Calculations on hexagonal In4Se3S (P63mc) with r2SCAN and r2SCAN+rVV10 (remark: signs depend on the cell's orientation) yield a r33 Pockels coefficient of -0.13 pm/V.

Calculations on tetragonal Cu2BeSiS4 (I-42m) with DFT (r2SCAN) (remark: signs depend on the cell's orientation) yield a r41 Pockels coefficient of 0.15 pm/V.